First-principles data

## CdMnSrP (P4/nmm)
PBEsol+DMFT results
largest paramagnetic-state d-shell local moment at long times: 3.545 Bohr magnetons
largest unscreened (instantaneous) d-shell local moment: 3.696 Bohr magnetons

## V2ZrSe4 (Cm)
PBEsol+DMFT results
largest paramagnetic-state d-shell local moment at long times: 2.883 Bohr magnetons
largest unscreened (instantaneous) d-shell local moment: 3.059 Bohr magnetons

## SiCoGe (Pnma), uniaxial [010] strain of +1%
PBEsol+DMFT results
largest paramagnetic-state d-shell local moment at long times: 0.145 Bohr magnetons
largest unscreened (instantaneous) d-shell local moment: 1.339 Bohr magnetons
quasiparticle mass enhancement factor m*/m_b: 1.270

## VNaF3 (Imma)
PBEsol+DMFT results
largest paramagnetic-state d-shell local moment at long times: 2.988 Bohr magnetons
largest unscreened (instantaneous) d-shell local moment: 3.014 Bohr magnetons

## Ti6CSe2 (C2/m)
PBEsol+DMFT results
largest paramagnetic-state d-shell local moment at long times: 0.189 Bohr magnetons
largest unscreened (instantaneous) d-shell local moment: 1.665 Bohr magnetons
quasiparticle mass enhancement factor m*/m_b: 1.198

## Rh3CoCa2 (R-3m)
PBEsol+DMFT results
largest paramagnetic-state d-shell local moment at long times: 1.032 Bohr magnetons
largest unscreened (instantaneous) d-shell local moment: 1.648 Bohr magnetons
quasiparticle mass enhancement factor m*/m_b: 2.073

## SnMn3 (P63/mmc)
PBEsol+DMFT results
largest paramagnetic-state d-shell local moment at long times: 2.056 Bohr magnetons
largest unscreened (instantaneous) d-shell local moment: 2.703 Bohr magnetons

## Au3Cu5Co2Fe2 (Cm)
PBEsol+DMFT results
largest paramagnetic-state d-shell local moment at long times: 2.501 Bohr magnetons
largest unscreened (instantaneous) d-shell local moment: 2.706 Bohr magnetons

## L21 AlCo2Ti, uniaxial [001] strain of +1%
PBEsol+DMFT results
largest paramagnetic-state d-shell local moment at long times: 0.336 Bohr magnetons
largest unscreened (instantaneous) d-shell local moment: 1.583 Bohr magnetons
quasiparticle mass enhancement factor m*/m_b: 1.637

## MnZrO4 (P21/c)
PBEsol+DMFT results
largest paramagnetic-state d-shell local moment at long times: 2.973 Bohr magnetons
largest unscreened (instantaneous) d-shell local moment: 3.172 Bohr magnetons

## Ni5Pd (P-62m)
PBEsol+DMFT results
largest paramagnetic-state d-shell local moment at long times: 0.403 Bohr magnetons
largest unscreened (instantaneous) d-shell local moment: 1.044 Bohr magnetons
quasiparticle mass enhancement factor m*/m_b: 2.498

## WCo (Pm-3m)
PBEsol+DMFT results
remark: not the ground state
largest paramagnetic-state d-shell local moment at long times: 0.702 Bohr magnetons
largest unscreened (instantaneous) d-shell local moment: 1.558 Bohr magnetons
quasiparticle mass enhancement factor m*/m_b: 1.718